First-principles data

At the PET-OMat-S (machine-learned potential) level, ScNiAlN [P4/nmm] shows a shear modulus (Hill average) of 59.10 GPa, a Young's modulus (Hill average) of 155.1 GPa, an elastic constant C11 of 176.0 GPa, an elastic constant C12 of 121.7 GPa, an elastic constant C13 of 102.3 GPa and an elastic constant C33 of 237.6 GPa.
According to HSE06, a 2D form of Sb₄Se₃Te₃ (remark: doubtful) has an ionization energy of 5.50 eV.
According to PBEsol, Ag substituting for Au (next to 4 Al, 1 Au and 5 Mn) in Mn2Au3Al [P4mm] (1 in 12) has a substitution energy of 0.69 eV.
At the r²SCAN+rVV10 level, the (101) Ti₄CoPd surface [P4/mmm] (thickness t = 11.4 Å) shows a net moment of 0.18 μB/atom.